DFT results

## low-density a-InGaZnO4 (ρ = 4.75 g/cm³), O atom (bonded to 2 In, 1 Ga and 1 Zn at 1.92 to 2.25 Å), quenched sample no. 4, free of defects
LAK on r2SCAN geometries results
remark: such values missed their lab check; a learned potential made the glass
quadrupole coupling C_Q of ¹⁷O: 2.19 MHz